Computed values

## elementary step HCOOH* ⟶ COOH* + H* on a Rh(111) surface precovered with hexafluoroacetylacetonate at 1.3 nm⁻², 1.57 nm² cell, hfac: hexafluoroacetylacetonate
harmonic transition-state theory on RPBE//rev-vdW-DF2 results
log10 of the forward rate constant in s⁻¹ at 200 °C: 7.3
log10 of the forward rate constant in s⁻¹ at 300 °C: 8.2
log10 of the forward rate constant in s⁻¹ at 400 °C: 8.9
log10(k_rev/s⁻¹) at 300 °C, per site at unit coverages: 3.9